Simulation summary

cubic niobium carbide (NbC) (Fm-3m), vacancy-mediated migration of Cr, on Nb's site, paired with a vacancy of Nb by r2SCAN meta-GGA → Bader charge of Cr (in the lowest state) 1.37 e, magnetic moment of Cr (in the lowest state) 2.36 μB, relaxation volume (in the lowest state) -6.1 Å³, shortest Cr-C distance (in the lowest state) 2.15 Å